DFT results

Compound & Symmetry & System & Method & Remark & Result \\
\hline
Ge1 Si1 Ti1 & C2/c, #15 & - & DFT (PBE) & - & minimum distance between any two atoms 2.578 angstrom \\
La1 Mg2 O6 Ta1 & R-3, #148 & yttrium-for-lanthanum substitution (YLa), on 1 of 4 sublattice sites & PBE0@PBE & - & calculated width of the largest electronic gap close to E$_F$ 6.843 eV; calculated energy gap between occupied and unoccupied states 6.843 eV \\
NaLiSi4N6 & Cm & - & PET-MAD-S 1.6 (machine-learned potential) & - & ΔE$_f$ -1.28 eV atom⁻¹ \\
ordered Si$_{0.5}$Ge$_{0.5}$ & Cm, #8 & arsenic-for-germanium substitution (AsGe) (site 5 of 5), on 1 of 15 sublattice sites & PET-OMat-S (machine-learned potential) & - & substitution energy E$_{sub}$ 0.30 eV \\
Nb2TaCN2 & I4mm & - & DFT (r2SCAN) & - & N(E) within ~0.2 eV of E$_F$ 0.392 states/eV per atom \\
Fe1 Mn1 Ni5 Pt1 & Immm, #71 & gold-for-platinum substitution (AuPt), on 1 of 4 sublattice sites & DFT (PBEsol) & - & length of lattice vector a 5.085 angstrom; unit cell dimension b 5.084 angstrom; length of lattice vector c 7.119 angstrom; average of the 12 shortest interatomic distances from the doping site 2.550 angstrom; relative change in mean atomic volume 0.568 % \\
Ge2 N8 Si3 Zr1 & Pm, #6 & neutral nitrogen monovacancy (VN) (site 8 of 8), periodic cell with 42 atoms & r²SCAN+rVV10 & - & calculated energy gap between occupied and unoccupied states 0.000 eV \\
B1 lutetium monoselenide(110) surface & - & 5.9 Å thick film & DFT (PBE) & - & electron work function 2.99 eV \\
ordered Si$_{0.5}$Ge$_{0.25}$Sn$_{0.25}$ & P-4m2, #115 & neutral silicon on the tin site (SiSn), periodic cell with 32 atoms & hybrid DFT (HSE06) & - & calculated width of the largest electronic gap close to E$_F$ 0.788 eV; calculated energy gap between occupied and unoccupied states 0.788 eV \\
TiIr3O8 & P2/m & neutral Ir vacancy (site 1 of 2), 24-atom cell, from the pure elements & MACE-MPA-0 (machine-learned potential) & - & formation energy E$_f$ 2.32 eV \\
C1 Ge1 Se1 Zn1(11-20) surface & R3m, #160 & 5.3 Å thick film & PET-OMAD-S (machine-learned potential) & - & γ$_{surf}$ 0.64 J m-2 \\
In2 Ni3 Sb2 & C2/m, #12 & - & PET-OMat-S (machine-learned potential) & without LO-TO splitting & ω$_{max}$(Γ) 220 cm-1 \\